KHO [P21/c, No. 14]
functional: HSEsol
computed minimum direct energy gap: 5.504 eV

La5CoAu2 (010) surface [Pbam, No. 55], 6.2 Å slab
functional: PBEsol+DMFT
largest persistent d-electron local moment in the paramagnet: 0.090 μB
highest instantaneous on-site magnetic moment of the d electrons: 1.420 μB
quasiparticle mass enhancement 1/Z: 1.021

Tm2Pd2In [P4/mbm]
functional: PBEsol
cell volume per atom: 21 Å3/atom

K2MgGeS4 [C2], (100) surface, 10.6 Å film
functional: HSE06
CBM depth below vacuum: 2.8 eV

Ni5Si [Pmmn, No. 59]
functional: PBEsol+DMFT
computed energy band gap: 0.0 eV

RhPtPdSn [Pmmm, No. 47], neutral Pd antisite on the Pt site, 32 atoms/cell
functional: HISS
density of electronic states g(E) within roughly 0.4 eV on either side of the Fermi level: 0.582 states/eV per atom

IrPt3Ni3 [R-3, No. 148]
functional: LDA
density of electronic states g(E) within roughly 0.4 eV on either side of the Fermi level: 1.646 states/eV per atom
spin polarization near the Fermi level: -16.02 %
maximum atom-resolved spin moment: 0.432 μB

TiCoAl5 [P4/mmm]
functional: PBEsol+DMFT
computed energy band gap: 0.0 eV

V6MnCo [P4/mmm, No. 123], neutral H at an interstitial site, 32 atoms/cell
functional: r2SCAN-L
density of electronic states g(E) within roughly 0.4 eV on either side of the Fermi level: 0.874 states/eV per atom

Co7Ag3 [Amm2, No. 38]
functional: r2SCAN
net magnetization: 1.3 μB per atom

FeIrGa [P-62m]
functional: LDA
net magnetization: 1.0 μB per atom

Y2OS2 [P21/c], (001) surface, 10.1 Å film
functional: GAM
E_vac − E_VBM: 6.1 eV

Rb2MoO2S2 (001) surface [C2/c, No. 15], 12.7 Å slab
functional: optB88-vdW
CBM depth below vacuum: 3.4 eV

Mg4La2PtPd (010) surface [Amm2, No. 38], 10.7 Å slab
functional: PBEsol
work function Φ: 3.3 eV

Hf4NiGe4 (110) surface [C2/m, No. 12], 10.4 Å slab
functional: PBEsol
surface formation energy: 2.2 J/m²

CoC4N2H4Cl2, neutral C antisite on the Cl site in a sheet, 26 atoms/cell
functional: TASK
remark: doubtful
E_vac − E_VBM: 4.4 eV